DFT results

## gas-phase ligand exchange NiH(tmeda)Cl + BH3 → NiH2(tmeda) + BH2Cl, tmeda: tetramethylethylenediamine
ωB97X-D3(BJ) results
remark: a ground state's spin is unsure
r(Ni–Cl) of the reacting bond in the first reactant: 2.23 Å
MBO(Ni–Cl) for the reacting bond in the first reactant: 0.76
Ni Hirshfeld charge (first reactant): 0.18 e

## gas-phase ligand exchange Ni(tmeda)Cl2 + Al(C2H5)3 → Ni(tmeda)(C2H5)Cl + Al(C2H5)2Cl, tmeda: tetramethylethylenediamine
ωB97X-D3(BJ) results
r(Ni–Cl) of the reacting bond in the first reactant: 2.21 Å
MBO(Ni–Cl) for the reacting bond in the first reactant: 0.83
Ni Hirshfeld charge (first reactant): 0.28 e
second reactant's reacting Al–C bond length: 1.96 Å
Mayer bond order in reactant 2 of the Al–C bond involved in the reaction: 1.03
Hirshfeld charge on Al in the second reactant: 0.57 e